First-principles data

| compound | symmetry | system | functional | remark | result |
|---|---|---|---|---|---|
| dolomite-type MgCdC2O6 | R-3 | [1-100], [0001] shear strain component = +3.6% | WC | doubtful | direction-averaged hole mass m_h (harmonic mean) 2.646 m_0 |
| Mg3S2Te | P3m1 | - | r²SCAN | - | direction-averaged hole mass m_h (harmonic mean) 0.486 m_0; isotropic shear modulus μ (Hill approximation) 18.03 GPa; Young's modulus E in the Hill approximation 48.23 GPa; elastic stiffness coefficient c11 79.75 GPa; elastic stiffness coefficient c12 36.08 GPa |